1. SmMgPd [P-62m]: r2SCAN bulk elastic modulus 72 GPa